Computed values

compound, system, method, remark, isotropic hyperfine coupling to arsenic-75 [MHz], axial hyperfine interaction parameter b for ⁷⁵As (where A∥ = a + 2b) [MHz]
GaAs, "arsenic-site fluorine, charge +1, spin 1/2, about Cs symmetry, nucleus: As with 4 Ga at 2.45 to 2.48 Å, 2.48 Å from the atom with the most spin", r2SCAN on HSE06 geometries, this charge is never the stable one; the isotropic part lacks core polarization; in a test radical the isotropic part was over 25% off the all-electron value, 66.5, 11.2